Simulation summary

Within PBEsol, Fe<sub>5</sub>CoNi<sub>4</sub> (space group P4/m) is found to have a bulk elastic modulus of 200 GPa. Within MS-B86bl, Ce<sub>3</sub>UB<sub>3</sub>C<sub>5</sub> (space group Pmm2) (remark: doubtful: it includes the strain energy of another functional's geometry) is found to have an E<sub>f</sub> of -0.31 eV atom⁻¹. Within PBEsol, the Al<sub>2</sub>BAs<sub>3</sub>(010) surface (space group Imm2) (11.4 Å film) is found to have an E<sub>surf</sub> of 1.02 J/m2. Within r2SCAN+rVV10, Pb substituting for As in LaPtAs (space group P63/mmc) (1 in 12) is found to have an electronic density of states near the Fermi level (within about 0.4 eV) of 0.254 states/eV per atom. Within r2SCAN, Ag<sub>2</sub>SnS<sub>2</sub>Se (space group Cmc2<sub>1</sub>) is found to have a volume per atom of 25.6 Å³ per atom. Within HSE12s, a (110) film of Ca4Al2N (about 8 Å thick (on the ordered crystal's own axes)) is found to have an E<sub>vac</sub> − E<sub>F</sub> of 2.77 eV. Within HSE06, the LaCoN<sub>3</sub>(010) surface (space group C2/m) (4.0 Å film) is found to have a computed band gap E<sub>g</sub> of 1.59 eV. Zr3PtNiAuZn3 (space group P3) was studied in LDA, where its electronic density of states near the Fermi level (within about 0.4 eV) equals 0.622 states/eV per atom. A thin (11-20)-oriented layer of LiCrSe<sub>2</sub> (about 7 Å thick ({110} on the underlying cubic axes)) was studied in HSEsol, where its total magnetic moment per atom equals 0.75 μB per atom. A neutral Te vacancy (5-fold site) in Hf2InTe4 (space group P2/m) (28-atom cell, from the pure elements) was studied in optB88-vdW (remark: doubtful: it includes the strain energy of another functional's geometry), where its defect formation enthalpy ΔH<sub>f</sub> equals 2.28 eV. Within PBEsol, Ge3Si6C (space group R3m) is found to have a computed band gap E<sub>g</sub> of 0.00 eV. the Pt<sub>8</sub>Ni(100) surface (space group I4/mmm) (8.2 Å film) was studied in r2SCAN (remark: doubtful), where its E<sub>vac</sub> − E<sub>F</sub> equals 5.19 eV. A Ni substitutional on Fe (NiFe) in Nb<sub>2</sub>Fe<sub>3</sub>Co (space group R-3m) (1 in 12) was studied in PET-OMat-S (machine-learned potential), where its substitution energy E<sub>sub</sub> equals -0.04 eV. Within r2SCAN+SOC, Ag<sub>2</sub>GaAl<sub>6</sub> (space group C2/m) is found to have an electronic density of states near the Fermi level (within about 0.4 eV) of 0.387 states/eV per atom. Within HSE06, Cd<sub>3</sub>Hg<sub>3</sub>S<sub>5</sub>Te (space group P3m1) (remark: doubtful: the run may have ended in a false, metastable or unconverged electronic or spin state) is found to have a computed largest E<sub>g</sub> near the Fermi energy of 0.242 eV and a computed HOMO-LUMO energy gap ΔE<sub>HL</sub> of 0.242 eV. the Ga<sub>5</sub>AlN<sub>3</sub>As<sub>3</sub>(10-10) surface (space group P31m) (5.3 Å film) was studied in r2SCAN+SOC, where its computed smallest direct gap equals 1.331 eV. Within r2SCAN, Ti<sub>9</sub>In<sub>2</sub>Pd<sub>16</sub> (space group C2/m) (far pair) is found to have an electronic density of states near the Fermi level (within about 0.4 eV) of 0.462 states/eV per atom and a pairwise interaction energy ΔE<sub>int</sub> (positive = repulsive) of 0.128 eV. The (100) surface of K2NaTiOF5 (space group I4mm) (8.8 Å film) was studied in r2SCAN, where its electron affinity (EA) equals 2.99 eV. An isolated sheet of ZrPtSSe<sub>3</sub> (space group Pm) (1 layer) was studied in rVV10 (remark: doubtful), where its valence band maximum below the vacuum level equals 5.57 eV. A neutral Ni vacancy defect (VNi) (next to 6 Fe and 6 Ni) in Fe<sub>2</sub>Ni<sub>7</sub> (space group P-31m) (27-atom cell, Ni-rich) was studied in r2SCAN, where its defect formation enthalpy ΔH<sub>f</sub> equals 1.76 eV. Within HISS, a thin (10-10)-oriented layer of AgTl<sub>2</sub>VCl<sub>6</sub> (about 12 Å thick (on the ordered crystal's own axes), with F for the outermost Cl) is found to have a maximum local spin moment of 1.564 μB. An As substitutional on Sn (AsSn) in GeSi<sub>3</sub>C<sub>3</sub>Sn (space group Pm) (1 in 4) was studied in PET-OMat-S (machine-learned potential), where its substitution energy E<sub>sub</sub> equals 0.91 eV. the Mg<sub>2</sub>La<sub>8</sub>In(110) surface (space group C2/m) (10.4 Å film) was studied in r2SCAN+SOC, where its E<sub>vac</sub> − E<sub>F</sub> equals 2.78 eV. Within r2SCAN, the In<sub>3</sub>Ga<sub>2</sub>P<sub>4</sub>Sb(010) surface (space group Cm) (6.2 Å film) is found to have a computed band gap E<sub>g</sub> of 0.77 eV. Within HSEsol, the Zr<sub>4</sub>AuGe(101) surface (space group P4/mcc) (4.2 Å film) (remark: doubtful: it includes the strain energy of another functional's geometry) is found to have an E<sub>surf</sub> of 1.85 J/m2. Within r2SCAN, a Sb substitutional on Ge (SbGe) in Li<sub>2</sub>SnGeS<sub>4</sub> (space group Cm) (1 in 4) is found to have a lattice constant b of 9.312 Å, a unit cell dimension c of 5.902 Å, a ⟨d⟩ from the doped site to its 4 NNs of 2.474 Å and a change in cell volume per atom of 2.763 %. Within MACE-MPA-0 (machine-learned potential), a B substitutional on Al (BAl) (site 3 of 4) in In<sub>3</sub>Al<sub>4</sub>P<sub>6</sub>As (space group Cm) (1 in 12) is found to have a substitution energy E<sub>sub</sub> of 2.28 eV. Within BEEF-vdW, CdHg2Te3 (space group F222) is found to have an electronic density of states near the Fermi level (within about 0.4 eV) of 0.370 states/eV per atom. Within PBEsol, a La substitutional on Y (LaY) in YHfCo<sub>4</sub> (space group F-43m) (1 in 4) is found to have a spin polarisation of the electronic states near the Fermi level of -38.95 %. Within HSE06, a neutral Cu vacancy defect (VCu) (site 3 of 3) in LaNi<sub>6</sub>Cu<sub>6</sub> (space group C2/m) (26-atom cell, from the pure elements) (remark: doubtful: it includes the strain energy of another functional's geometry) is found to have a defect formation enthalpy ΔH<sub>f</sub> of 0.98 eV. An As substitutional on Al (As<sub>Al</sub>) in A15 V<sub>3</sub>Al (12.5% As) was studied in PBEsol, where its electronic density of states near the Fermi level (within about 0.4 eV) equals 1.413 states/eV per atom, its total magnetic moment per cell equals 0.000 μB and its maximum local spin moment equals 0.000 μB. Within r2SCAN, the (001) surface of SrAg2Te2 (space group C2/c) (13.5 Å film) is found to have an E<sub>surf</sub> of 0.16 J/m2.